We ran r2SCAN+rVV10 with HSE06 band edges on lead replacing bismuth in Bi2AgSe3Cl in P2_1/m (Wyckoff position 2e at (0.19, 0.25, 0.93)) and found that its acceptor ionization energy (0/-) is 0.00 eV and its trap depth E_c − E_t (0/-) is 1.10 eV. We ran r2SCAN on orthorhombic perovskite AlScO3(001) surface (O termination above 2 O and Sc, from the bulk band edges) and found that its E_vac − E_CBM is 1.49 eV. We ran r2SCAN+rVV10 on CdCs3Cl5(110) surface in I4/mcm (a half-occupied layer of Cs2Cl2 termination above CsCl2) and found that its occupied surface-state energy relative to the VBM is 0.25 eV and its isotropic part of the surface stress tensor (positive for tension) is -0.1 N/m. We ran r2SCAN on Nb3MgO8(40-1) surface in Cm (1.5 O (out of 2 O) termination above Nb, from the bulk band edges) and found that its E_vac − E_VBM is 3.93 eV.